| formula | case | functional | remark | thermochemical threshold E_th(0 K) [eV] |
|---|---|---|---|---|
| reaction CoF4(g) + e⁻ → CoF3⁻(g) + F(g) | - | B2GP-PLYP-D3(BJ)//ωB97X-D3(BJ) | not checked against measurements; an electronic state is unsure | -2.23 |
| reaction TiCl(OH)(g) + e⁻ → Ti(OH)⁻(g) + Cl(g) | - | ωB97M-V//ωB97X-D3(BJ) | not checked against measurements | 4.40 |
| gas-phase dissociative ionization e⁻ + Bi(OMe) → Bi⁺ + OCH3 + 2 e⁻ | - | ωB97M-V//ωB97X-D3(BJ) | not checked against measurements; an atom's spin-orbit lowering may be too small | 9.38 |
| the gas-phase dissociative ionization e⁻ + SiFBr2 → SiBr2 + F⁺ + 2 e⁻ | - | CCSD(T)//ωB97X-D3(BJ) | not checked against measurements | 21.96 |
| electron-impact polar dissociation of CN gas to C⁻ + N⁺ | parent molecule: cyano radical | ωB97M-V//ωB97X-D3(BJ) | not checked against measurements | 20.67 |
| dissociative ionization of gaseous HfI by electron impact to form Hf⁺ + I + 2 e⁻ | - | CCSD(T)//ωB97X-D3(BJ) | not checked against measurements; includes a large, rough spin-orbit shift; an atom's spin-orbit lowering may be too small | 9.89 |
| gas-phase dissociative ionization e⁻ + TiCp(OMe) → TiCp + OCH3⁺ (rearranged) + 2 e⁻ | - | PBE0-D3(BJ)//ωB97X-D3(BJ) | not checked against measurements; a ground state's spin is unsure | 12.20 |
| the gas-phase dissociative electron attachment e⁻ + GeH(NH2) → GeH⁻ + NH2 | - | PBE0-D3(BJ)//ωB97X-D3(BJ) | not checked against measurements | 2.47 |
| the gas-phase dissociative electron attachment e⁻ + SiMe3Et → SiMe2Et + CH3⁻ | - | B2GP-PLYP-D3(BJ)//ωB97X-D3(BJ) | not checked against measurements | 3.90 |
| e + CClBr2 → Cl + CBr2+ + 2e (dissociative ionization, gas phase) | - | PBE0-D3(BJ)//ωB97X-D3(BJ) | not checked against measurements | 11.80 |
| gas-phase dissociative electron attachment e⁻ + InCpMe2 → InMe2⁻ + Cp | - | ωB97M-V//ωB97X-D3(BJ) | not checked against measurements | 1.35 |
| gas-phase dissociative electron attachment e⁻ + GaMe(NHMe) → Ga(NHMe) + CH3⁻ | - | PBE0-D3(BJ)//ωB97X-D3(BJ) | not checked against measurements | 1.25 |